When a surface Ni atom (bonded to 5 Si, and to Al of the adsorbate; 0.1 Å below the adsorbate-free surface's top heavy atom) beside intact adsorbed AlMe2Cl on clean NiSi(010) (Pnma setting, b the shortest axis) (θ = 0.89 nm⁻²) is calculated with RPBE ΔSCF on r²SCAN+rVV10 geometries (remark: its lab check passed, but had no case like this; the thin slab distorts; the surface is metastable, as it has a lower form; its calibration, in a metal, may not carry over; at best metastable, as a reacted form is lower), the Ni 2p3/2 binding energy (referenced to the Fermi level, calibrated to one measured line) is 853.33 eV.

When a surface Ni atom (bonded to 6 Al and 4 Ni, and to C of the adsorbate; level with the adsorbate-free surface's top heavy atom) beside reacted COS (split into CO (on Ni) and S (on Al and Ni)) on bare NiAl(110) (coverage 1.08 per nm²) is calculated with RPBE ΔSCF on r²SCAN+rVV10 geometries (remark: its lab check passed, but had no case like this; other products may be lower), the Ni 2p3/2 binding energy (referenced to the Fermi level, calibrated to one measured line) is 853.72 eV and the XPS chemical shift of Ni 2p3/2 from the substrate component is 0.84 eV.